crystal & space group & case & functional & remark & result \\
\hline
MoO(a) → Mo(a) + O(a) dissociation step on the Mo(111) facet & - & - & r²SCAN+rVV10//rev-vdW-DF2 & this method puts whole depositions too far uphill & reaction energy with each species adsorbed separately 0.22 eV \\
Sb substituting for Si at the coincidence interface of tetragonal MoSi2(110) with Si-terminated 3C-SiC(111) & - & one solute atom per 0.71 nm², matched at 4:9 surface cells, rotated by 0.1°, SiC strained by -2% and -2.3% & RPBE & not checked against measurements; an idealized interface, with no sites tried inside the SiC & segregation energy at the most stable site, relative to a substitutional site in bulk MoSi$_2$ (negative = favorable segregation) -1.02 eV \\
hexagonal wurtzite AlN containing boron on 8.33% of cation sites, arranged as whole columns along [0001] & - & stress: 0, cell: Al$_{44}$B$_4$N$_{48}$, polarization switching: homogeneous, path: via layered hexagonal & HSE06 on r²SCAN+rVV10 geometries & - & calculated band gap E$_g$ (at the transition state) 4.10 eV \\
clean (110) surface of RuAl & - & surface Ru atom (bonded to H, 6 Al and 4 Ru, and to C of the adsorbate; 0.1 Å above the adsorbate-free surface's top heavy atom; one of 2 alike) beside reacted GaEt3 (split into C2H5Ga (on Al and Ru) and 2 × C2H5 (on Ru)), at a coverage of 1.00/nm² & r²SCAN ΔSCF on r²SCAN+rVV10 geometries & its lab check passed, but had no case like this; its calibration, in a metal, may not carry over; other products may be lower & Ru 3d5/2 binding energy (referenced to the Fermi level, calibrated to one measured line) 278.74 eV \\
amorphous mixed oxide of indium, gallium and zinc in the atomic proportions 10:1:1 & - & O atom (bonded to 4 In; 3.66 Å from the defect) at interstitial H (charge -1; as a hydroxyl; nearest metals Ga at 2.4 Å, In at 2.4 Å, Zn at 2.6 Å, In at 2.8 Å and In at 3.1 Å) & HSE06 on r²SCAN geometries & such values missed their lab check; a learned potential made the glass; metals trap two of the electrons, and in HSE06 such forms are almost never as stable as charge +1; includes a lasting rearrangement of the glass & ¹⁷O C_Q 2.90 MHz \\
amorphous organosilicate dielectric (SiCOH) containing one -CH3 group per silicon atom (simulated as Si$_{22}$C$_{22}$O$_{33}$H$_{66}$) & - & one N2 molecule, at the bottleneck in one periodic cell, closest contact 2.46 Å between N of the gas and H of the glass, opening centred 1.81 Å from the nearest atom of the undisturbed structure & r²SCAN+rVV10 & not checked against measurements; the glass is a bond-switching model; one of the path's saddles is unconfirmed, so the barrier may be too low & percolation barrier for permeation through the glass, measured from the free gas 0.17 eV; energy barrier for diffusion along the easiest path through the glass (highest point minus lowest-energy site) 0.39 eV; zero-point contribution to the permeation barrier 0.04 eV \\
rupture of the Si–N bond of Si(OSiH$_3$)(NH$_2$)$_2$-NHSiH$_3$ (a model cluster for silicon oxynitride) by a water molecule with the aid of H$_3$PO$_4$ in aqueous solution & - & extra explicit waters: 3, etchant: 1 M, mechanism: associative & ωB97M-V/SMD//B3LYP-D4 & this method missed its lab check & electronic energy of TS4 (H transfer) relative to the separated reactants -130.5 kJ/mol; electronic energy of INT4 (adduct) relative to the separated reactants -140.8 kJ/mol; relative electronic energy of the Si–O bond-breaking transition state TS5 (separated reactants as zero) -110.8 kJ/mol; E$_{el}$(INT5, adduct) − E$_{el}$(separated reactants) -131.9 kJ/mol; electronic energy of the sixth transition state relative to the separated reactants (2 H transfers) -84.0 kJ/mol; electronic energy of the sixth intermediate relative to the separated reactants (adduct) -99.2 kJ/mol \\
S-site Co in free-standing 2H-MoS$_2$ single layer & - & - & rev-vdW-DF2 & such values missed their lab check & (+1/0) CTL above the VBM 0.14 eV; (+1/0) CTL below the CBM 1.59 eV; CTL (+1/0) w.r.t. vacuum -6.02 eV; (0/−1) CTL above the VBM 1.72 eV; (0/−1) CTL below the CBM 0.01 eV; CTL (0/-1) w.r.t. vacuum -4.44 eV \\
CoSi & #198 & oxygen displaced off-center from the silicon lattice site & RPBE & not checked against measurements; it's magnetic in only some functionals & formation energy above that of the most favorable O site, at the Co-rich extreme where the formation energy of a native defect falls to zero 0.00 eV; formation energy above that of the most favorable O site, at the Si-rich extreme where the formation energy of a native defect falls to zero 2.45 eV; ΔE$_f$ relative to the most stable O site (midpoint chemical potentials) 0.72 eV \\
step Co(CH$_2$CHCH$_2$)* + O* ⟶ CH$_2$CHCH$_2$O* + Co* on the Co(0001) slab & - & - & optB88-vdW//rev-vdW-DF2 & the same calculation in rev-vdW-DF2 missed its lab check; the saddle is only one stage's, and another may be higher; DFT didn't follow the whole path & barrier height from the separately adsorbed reactants 1.57 eV \\
TiSi$_2$ & #70 & vacancy-assisted nickel migration, substituting for Si, as a complex with a vacant Si site, axes ordered a < b < c & r²SCAN & - & q$_{Bader}$(Ni) at the transition state -0.68 e; magnetic moment of Ni at the transition state 0.0 Bohr magnetons; transition-state relaxation volume 0.9 Å^3; d$_{min}$(Ni-Si) at the TS 2.47 angstrom; d$_{min}$(Ni-Ti) at the TS 2.51 angstrom \\
clean Ru(0001) surface & - & bis(ethylcyclopentadienyl)ruthenium adsorbed on a full inhibitor layer of benzenethiol (bound by PhSH → C6H5* + S* + ½ H2; 1.9 per nm²), less one molecule per cell,, surface cell area 1.57 nm², p = 10 Pa & transition-state theory on optB88-vdW//r²SCAN+rVV10 & not checked against measurements; the inhibitors move aside, over an unknown barrier; with estimated vibrations & log10 θ$_{mol}$,eq (fractional, non-reactive) at 250 °C 0.0 \\